Calculated properties

Calculations on Sc on Al's site next to interstitial N in wurtzite AlN (space group P63mc) (charge +1, spin 1, about Cs symmetry, nucleus: Al with 4 N at 1.86 to 1.94 Å, 4.41 Å from the atom with the most spin) with hybrid DFT (HSE06) (remark: the isotropic part lacks core polarization) yield a principal ²⁷Al hyperfine value (smallest in size) of 2.31 MHz, a principal ²⁷Al hyperfine value (middle in size) of 2.44 MHz and a principal ²⁷Al hyperfine value (largest in size) of 3.85 MHz.